Calculated properties

Pb(111) in contact with PbWO4(101) was studied in r2SCAN+rVV10 with HSE06 band edges, where its Φ_Bn equals 1.78 eV.
amorphous Mg2Sc2O5 on a 4H-SiC substrate was studied in dielectric-dependent PBE0 (remark: a learned potential made the glass), where its theoretical energy gap of the insulator equals 5.771 eV.
P6/mmm ZrB2(10-11) on P212121 ZnO2H2(001) was studied in r2SCAN+rVV10 with HSE06 band edges (remark: this method failed a lab check: a barrier's change between two metals on one substrate), where its Φ_Bn equals 0.67 eV and its Φ_Bp equals 4.26 eV.
amorphous In0.6Sr0.4O1.3 on a 4H-SiC substrate was studied in r2SCAN meta-GGA (remark: a learned potential made the glass), where its insulator density equals 5.531 g/cm³ and its optical dielectric constant of the insulator equals 3.807.